DFT results

Crystal  Space group  System  Theory  Remark  Result
La4Sn3  I-43d  neutral La vacancy, 28-atom cell  r2SCAN+SOC  -  DOS near EF (about ±0.4 eV) 0.651 states/eV per atom
Y5TiN6  C2/m  O substituting for N (site 1 of 2), 1 in 18  HSE06  -  DOS near EF (about ±0.4 eV) 0.160 states/eV per atom
monoclinic Ga9Cu2Y3  C2/m, no. 12  -  LDA  -  DOS near EF (about ±0.4 eV) 0.344 states/eV per atom
Zr3Se4Te2  -  neutral vacancy on the selenium sublattice (V_Se) (site 1 of 2) in a sheet, 27-atom cell  PBEsol  -  DOS near EF (about ±0.4 eV) 0.424 states/eV per atom
orthorhombic WRuO5  Pmma, no. 51  neutral fluorine interstitial (F_i), 28-atom cell  PBEsol  -  DOS near EF (about ±0.4 eV) 0.225 states/eV per atom
tetragonal CoIr9Ti2  P4/mmm, no. 123  substitutional ruthenium impurity at the iridium site (Ru_Ir) (site 1 of 4), 1 in 36  PBEsol  not the ground state  DOS near EF (about ±0.4 eV) 0.862 states/eV per atom; spin polarization near EF 1.24 %; cell spin magnetic moment 7.48 Bohr magnetons; maximum atom-resolved spin moment 1.361 Bohr magnetons
Zr2Mo6S15Cl  P1  -  LDA  -  DOS near EF (about ±0.4 eV) 0.272 states/eV per atom
monoclinic NiZr4Si4  C2/m, no. 12  neutral vacancy on the silicon sublattice (V_Si) (10-fold site), 27-atom cell  LDA  doubtful: the average over energy may be far from the value at the Fermi level itself, and can even change the other way  DOS near EF (about ±0.4 eV) 0.560 states/eV per atom
monoclinic In3Sr7O2  P2/m, no. 10  substitutional bismuth impurity at the indium site (Bi_In) (next to 2 In and 10 Sr), 1 in 6  PBEsol  -  DOS near EF (about ±0.4 eV) 0.438 states/eV per atom
tetragonal Al4Ga2PdLa  P4/mmm, no. 123  substitutional copper impurity at the palladium site (Cu_Pd), 1 in 4  OFR2  -  DOS near EF (about ±0.4 eV) 0.232 states/eV per atom
tetragonal AlRh2Mg  P4/mmm, no. 123  neutral rhodium-on-magnesium antisite (Rh_Mg), 32-atom cell  HSE06  -  DOS near EF (about ±0.4 eV) 0.277 states/eV per atom
Mg3ZrIr4  P4/mmm  -  PBEsol  -  DOS near EF (about ±0.4 eV) 0.414 states/eV per atom